CaNi2As2(1 0 3) (I4/mmm, tetragonal), no spin by r2SCAN+rVV10 -> surface energy 0.87 J/m2
Nb4NiGa(0 0 1) (P4/mcc, tetragonal), no spin by r2SCAN meta-GGA -> surface energy 2.59 J/m2
Y4GeS3(01-18) (R-3m, rhombohedral) by r2SCAN+rVV10 -> surface energy 0.87 J/m2
LaNiCuSn2 (P4/nmm), (101) surface, no spin by r2SCAN meta-GGA -> surface energy 1.13 J/m2